substitutional N on an O site with added F near the amorphous HfO$_{2}$/amorphous In$_{2}$O$_{3}$ interface (0.6 Å deep in a-In$_{2}$O$_{3}$, measured from interface 1) was studied in DFT-HSE06 (remark: one site in one model; this method missed its lab check), where its isotropic 14N hyperfine splitting constant of the atom bearing the most spin density, in the +2 charge state equals 18.4 MHz.

rock salt-type AlN:Be,Si (4.17% Be, 4.17% Si, relative to all cations) (σ = 0, single SQS configuration, Al$_{44}$Be$_{2}$Si$_{2}$N$_{48}$) was studied in HSE06 on r2SCAN+rVV10 geometries (remark: this method missed its lab check), where its theoretical energy band gap (counting any defect levels) equals 5.4 eV.

interstitial O near the SiO$_{2}$/Si$_{0.75}$Ge$_{0.25}$(110) interface, with Si$_{0.75}$Ge$_{0.25}$ strained to match Si (3.3 Å inside a-SiO$_{2}$ from interface 1, Si coordination number 2 (q = 0) and 2 (q = -2)) was studied in HISS (remark: one site in one model; one charge is only metastable; its rebonding leaves an atom further out short of a bond; not converged with the cell's size; the same calculation in HSE06 missed its lab check), where its (-1/-2) charge transition level above the VBM of Si$_{0.75}$Ge$_{0.25}$ equals 1.31 eV.

Within r2SCAN+rVV10, a freestanding ZnO thin film with (110) surfaces and 10 cation layers derived from the Fm-3m rocksalt structure ((2×2) cell, 5 H$_{2}$O(ads)/51 Å² on each side) (remark: not checked against measurements) is found to have a mean cation Bader charge Q$_{B}$ in cation layer 1 from the surface, averaged over the upper and lower faces of 1.34 e, a mean cation Bader charge Q$_{B}$ in cation layer 2 from the surface, averaged over the upper and lower faces of 1.34 e, a mean cation Bader charge Q$_{B}$ in cation layer 3 from the surface, averaged over the upper and lower faces of 1.32 e, a mean cation Bader charge Q$_{B}$ in cation layer 4 from the surface, averaged over the upper and lower faces of 1.32 e and a mean cation Bader charge Q$_{B}$ in cation layer 5 from the surface, averaged over the upper and lower faces of 1.32 e.

the reaction ZrF4* + AlI2* → AlFI2* + ZrF3* on Al-terminated D023-ZrAl3(110) was studied in harmonic transition-state theory on RPBE//rev-vdW-DF2, where its 200 °C forward rate constant per site at unit coverages, log10(k/s⁻¹) equals 6.8, its 300 °C forward rate constant per site at unit coverages, log10(k/s⁻¹) equals 8.0, its 400 °C forward rate constant per site at unit coverages, log10(k/s⁻¹) equals 8.8 and its base-10 logarithm of the per-site reverse rate constant in s⁻¹ at 300 °C and unit coverages equals 10.8.

Within PBEsol on HSE06 geometries, an interstitial H atom complexed with W incorporated on the Hf sublattice in ordered Hf$_{0.5}$Zr$_{0.5}$O$_{2}$ (Pc) (polar orthorhombic phase, Hf and Zr in alternate (001) planes, charge -2, spin 1/2, about C1 symmetry, nucleus: Zr with 7 O at 2.03 to 2.35 Å, 3.76 Å from the atom with the most spin) (remark: hardly checked against measurements for such a metal; the isotropic part is numerically unsure by about 3 MHz; the isotropic part lacks core polarization) is found to have a ⁹¹Zr Fermi contact term A$_{iso}$ of -8.70 MHz.

A metal with a share of the trapped electrons at an O vacancy holding one H (charge -1; with two electrons trapped on metals) in amorphous In-Zn-O with In:Zn = 1:1 was studied in r2SCAN ΔSCF (remark: not checked against measurements; a learned potential made the glass; without the cell's charged background, about 0.2 eV higher per unit of positive charge; most sites may ionize in a larger cell; most sites are probably less stable than at charge +1), where its average Zn 2p binding energy shift for 7 sites occupied by Zn, with respect to the Zn average in the defect-free film equals 0.10 eV, its lowest Zn 2p chemical shift from the mean zinc binding energy in the defect-free film (7 sites where the atom is zinc) equals -0.30 eV and its Zn 2p binding energy minus its mean over Zn atoms in the defect-free film, highest of 7 sites where the atom in question is Zn equals 0.55 eV.

Within r2SCAN ΔSCF on r2SCAN+rVV10 geometries, a surface C atom (bonded to 3 H, and to C of the adsorbate; 1.7 Å above the adsorbate-free surface's top heavy atom) beside reacted butanal (turned into C5H11O (with CH3 from the slab, on Si)) on amorphous SiO2 with 2.1 OSiMe3 and 2.1 OH per nm² (coverage 0.69 per nm²) (remark: its lab check passed, but had no case like this; one small patch, and a learned potential made the glass; the surface is metastable, as it has a lower form; other products may be lower) is found to have a C 1s core-level binding energy (CLBE, from the surface's pre-adsorption vacuum level, aligned to one measured peak) of 289.63 eV.

Pt incorporated on the Sc sublattice in ordered Sc$_{0.125}$Al$_{0.875}$N (Cm) (ordered alloy) was studied in DFT-HSE06 (remark: spin-orbit coupling matters here, and is left out; less sure for a partly filled d or f shell; a charge may not be stable; the carriers may be the host's own; the host's gap may be too narrow), where its E(2+/3+) - E$_{VBM}$ equals 0.28 eV and its E$_{CBM}$ - E(2+/3+) equals 5.07 eV.

An In atom (bonded to 6 O at 2.13 to 2.27 Å) in amorphous indium gallium zinc oxide with an atomic ratio of In:Ga:Zn = 3:1:1 (quenched sample no. 5, free of defects) was studied in LAK on r2SCAN geometries (remark: such values missed their lab check, which had only other elements; a learned potential made the glass), where its C_Q (e²qQ/h) of ¹¹⁵In equals -118 MHz.

Ca-doped layered hexagonal ZnO (8.33% of cation sites, layers held flat) (epitaxially strained to the (0001) plane of the wurtzite phase at +3% biaxial strain, single Zn$_{44}$Ca$_{4}$O$_{48}$ SQS) was studied in HSE06 on r2SCAN+rVV10 geometries (remark: not checked against measurements), where its valence band maximum relative to that of the wurtzite film, aligned at the anions equals 0.05 eV and its E$_{CBM}$ − E$_{CBM}$(wurtzite film), aligned at the anions equals 0.34 eV.

Within DFT-HSE06, vanadium incorporated on the Al sublattice in corundum (aluminum(III) oxide) (net spin moment: 1 μB for charge +1, 2 μB for charge 0) is found to have a configuration coordinate displacement ΔQ for the +1/0 transition of 1.10 amu^½ Å and a peak atomic displacement for the +1/0 charge-state pair of 0.14 Å.

c-CH(O)CH$_{2}$CH$_{2}$CHCHCH$_{2}$CH$_{2}$CH/Pt(111) was studied in rev-vdW-DF2, where its net charge of the adsorbed species by Bader analysis equals -0.22 e, its ΔΦ upon adsorption (1 adsorbate per 1.29 nm²) equals -1.05 eV and its highest harmonic wavenumber of the adsorbate equals 2966 1/cm.

Within RPBE//rev-vdW-DF2, AlCl2* + CuCl* -> AlCl3* + Cu* on Al/Cu-terminated η2 CuAl (001) (lattice parameters b < c < a) (remark: this method puts whole depositions too far uphill) is found to have a reaction energy at infinite separation of the adsorbed species of -0.09 eV.

Within HSE06-D3(BJ)//r2SCAN+rVV10, the etch step (*N)SnF3 + HCl(g) → *NH + SnClF3(g) (HCl breaking the last Sn-N back bond; once the site has reacted with 2 HF; Sn in place of the reacting Si atom; the site also has a dative bond to *NH; the site also has a dative bond to *NH2) on β-Si3N4(0001) with 6.0 NH2 and 6.0 NH per nm² (1.50 nm² cell) (remark: not checked against measurements; a proton is already shared or passed in the adsorbed state) is found to have an energy change on adsorption of the intact reactant (negative if bound) of -1.08 eV.

Vanadium incorporated on the Si sublattice complexed with Mg incorporated on the Si sublattice in 4H-carborundum (4H polytype, charge 0, spin 1/2, on the hexagonal site of Si and the quasi-cubic site of Si, about C1 symmetry, nucleus: V with 4 C at 1.82 to 1.94 Å, part of the defect, 4.98 Å from the atom with the most spin) was studied in DFT-HSE06, where its N↑ − N↓ in the atom's Voronoi cell equals 0.001 electrons and its d contribution to the site's PAW-sphere spin magnetisation equals 0.001 electrons.